Simulation summary

LaCu2P2 (P4/nmm, No. 129) / vdW-DF2 (remark: doubtful: it includes the strain energy of another functional's geometry) / heat of formation -0.6 eV/atom
scandium sesquisulfide (Sc2S3) (Fddd, no. 70), sodium substitutional on scandium (site 1 of 2), 1 of 16 replaced / DFT-r2SCAN (remark: doubtful: the moment doesn't fit the electron count, so bands are partly filled on this k-mesh) / net spin magnetisation per cell 1.168 μB / highest spin moment of any atom 0.208 μB
Co4PtNi15 (P4/mmm) / rVV10 (remark: doubtful: it includes the strain energy of another functional's geometry) / heat of formation 0.0 eV/atom
(10-11) Mg4Au2Sn surface (R-3m, No. 166), 11.9 Å slab / PET-MAD-S 1.6 (machine-learned potential) / surface energy σ 0.9 J/m²
Nb4InGaB2 (P-6m2, No. 187), Hg at the Ga position (Hg_{Ga}), 1 out of 4 / OFR2 / DOS within ~0.4 eV of E_F 0.364 states/eV per atom
TiVO4, (010) film, about 8 Å thick ({100} on the underlying tetragonal axes), with S for the outermost O / DFT-r2SCAN / highest spin moment of any atom 0.824 μB
PbMn2O6 (P-31m), (11-20) surface, 7.4 Å film / DFT-r2SCAN (remark: not the ground state) / DOS within ~0.2 eV of E_F 0.163 states/eV per atom / DOS spin polarization near E_F 99.58 % / highest spin moment of any atom 2.566 μB
ScNi (Pm-3m), (110) surface, 4.4 Å film / MACE-MPA-0 (machine-learned potential) / surface energy σ 1.0 J/m²